CF2 on the α-cristobalite SiO2(101) facet with 4.9 OCH3 moieties per nm², molecular adsorption, coverage 0.61 nm⁻²; r²SCAN+rVV10 (remark: distant slab atoms move, so it may depend on the cell's size; at best metastable, as a reacted form is lower in r2SCAN+rVV10); Bader net charge on the adsorbed molecule or its fragments -0.02 e; adsorbate-induced shift of the vacuum level 0.06 eV
F-Si(100)(2×1) with one Si-F bond on each dimer atom, one impact of a neutral 50 eV Ar atom, along the normal, straight-in line passing 1.28 Å from F (z = +1.5 Å) and 1.26 Å from Si (z = 0), z from the top, slab at 0 K, when the projectile feels its largest force; r²SCAN+rVV10 on r²SCAN geometries (remark: not checked against measurements; one trajectory, not a mean); potential energy V (zero for the slab at rest with the projectile far away) 19.45 eV
a shorted capacitor of polar (Pca21) Hf0.5Zr0.5O2 (001) between O-ended RuO2(100) electrodes, 8 cation planes thick, ordered alloy, rutile RuO2 strained to fit the film, abrupt single-domain model, polarization counted from cubic fluorite, with 1/2 O removed for each outermost cation at its top interface, polarized toward the top interface, polarity named as it started; r²SCAN+rVV10 (remark: not checked against measurements; the film didn't stay uniform, so its phase and any polarization are only the starting ones; the relaxation didn't fully converge; an electrode reconstructed; an energy is sensitive to spin; the reference film became distorted at an interface; includes any change in the interface's reconstruction); ΔE vs. stoichiometric interface (ref. O2, 0 K, no correction) 3.22 eV per O removed
interface model of monoclinic HfO2(001) on a-SiO2, Hf atom (bonded to 5 O at 1.89 to 2.25 Å and 1 H at 2.01 Å; bonded to the added H; 1.2 Å into the monoclinic HfO2 from the interface) at interstitial H (charge -1; 0.4 Å into the monoclinic HfO2 from the interface) in a stack; r²SCAN ΔSCF on HSE06 geometries (remark: atoms' shifts narrowly missed their lab check; one small model of the interface; the frozen core made Hf's shifts 21% too large in test molecules); Hf 4f core-level shift (CLS) referenced to the same atom in the defect-free cell -0.59 eV
the reactant complex of the gas-phase ligand exchange SnH(CH3)3 + AlH3 → SnH2(CH3)2 + AlH2(CH3), singlet; ωB97X-D3(BJ); aluminum–carbon distance for the bond that the reaction forms 3.63 Å; Mayer bond order of the Al–C bond formed in the reaction 0.00
low-density amorphous structure of InGaZnO4 at 4.75 grams per cubic centimetre, O atom (neighbours Ga at 1.82 Å (which has 4 O), Zn at 1.86 Å (3 O), Zn at 1.88 Å (3 O); 3.32 Å from the defect) at an O vacancy (charge 0; the missing O was bonded to 1 In, 1 Ga and 1 Zn; nearest metals In at 1.7 Å, Ga at 1.7 Å, Zn at 2.4 Å, Ga at 3.0 Å and Zn at 3.7 Å); r²SCAN with half a core hole (remark: such values missed their lab check; a learned potential made the glass); O K-edge XANES onset shift (same atom, with defect minus without) 0.01 eV; change in oxygen K-edge X-ray absorption centroid energy from that of the same atom without the defect 0.07 eV
Al_4/1T-SnS2 (monolayer), adsorbed without reacting with the surface; rev-vdW-DF2 (remark: the same calculation in r2SCAN+rVV10 missed its lab check; rests on an intact structure that is metastable against reacting with the surface; the flat form isn't level); E_upright/heaped − E_flat 0.67 eV
TiTaN2 in I41/amd, no. 141, Ga in an interstitial position, alloy with ordered site occupancies; RPBE on r²SCAN geometries (remark: not checked against measurements; it pushes an atom of N off its site); E_sol(Ga) vs. bulk Ga 8.86 eV
substitutional Cl on the O site in amorphous In-Zn-O (In:Zn = 5:1); DD-PBE0 (remark: a learned potential made the glass; not checked against measurements; the sites that gave a value needn't be typical; some of the neutral vacancies are shallow in r2SCAN, and may ionise in a larger cell); standard deviation over sites of the Fermi level, counted upwards from the conduction band minimum, at which the ion takes two electrons and parts into a neutral O vacancy and a distant ion (charge +1) 0.52 eV
wurtzite ZnO in P63mc, K on Zn's site, charge 0, spin 1/2, about Cs symmetry, nucleus: O with 4 Zn at 1.93 to 1.99 Å, 2.85 Å from the atom with the most spin, mean of 2 alike; r²SCAN on HSE06 geometries (remark: in a test radical the isotropic part was over 25% off the all-electron value); isotropic ¹⁷O HFCC -4.64 MHz; electron–nuclear dipolar coupling constant T for ¹⁷O (A∥ = A_iso + 2T) -8.16 MHz
amorphous gallium zinc oxide with an atomic Ga:Zn ratio of 1:2, Zn atom (neighbours O at 1.96, 2.01 and 2.05 Å; H at 1.70 Å; nearest metal Zn at 2.90 Å; 1.7 Å from the defect) at an O vacancy holding two H (charge 0; as two H on metals; the missing O was bonded to 4 Zn; nearest metals Zn at 1.6 Å, Zn at 1.8 Å, Zn at 2.3 Å, Zn at 2.6 Å and Zn at 3.4 Å); HSE06 on r²SCAN geometries (remark: such values missed their lab check; a learned potential made the glass); ⁶⁷Zn quadrupole coupling constant (C_Q) 16.3 MHz; quadrupolar asymmetry 0.62
gaseous Pt(vtms)(CO)2, name: dicarbonyl(vinyltrimethylsilane)platinum; ωB97M-V//ωB97X-D3(BJ); C(2p) character of the hole left by vertical ionisation 41 %; Pt(5d) character of the hole left by vertical ionisation 37 %; C(2s) character of the hole left by vertical ionisation 11 %; fraction of the vertically ionized orbital outside the occupied free-atom shells 4 %; r_rms of the orbital vacated on vertical ionisation 2.0 Å